First-principles data

* Σ = 5 (310) symmetric tilt boundary about [001] in fcc copper decorated with substitutional silicon, 1 Si/(0.20 nm² GB), tension ⊥ GB, T = 0 K, fixed lateral cell, 40-site bicrystal, min. width 3.6 Å, GB–GB distance 12 Å, ε vs. clean bicrystal length, tension > 0: r2SCAN meta-GGA (remark: not fully relaxed) σnn(ε = 13.5%) 10.5 GPa, σnn(ε = 15%) 10.4 GPa